HSE06 run on Mg2PtTi2O8 (space group C2/m) finished: theoretical minimum direct band gap = 3.66 eV, crystal density = 5.35 g/cc, energy relative to competing phases = 42 meV/atom
r2SCAN+rVV10 run on chalcopyrite MgGeSb2 finished: theoretical minimum direct band gap = 0.75 eV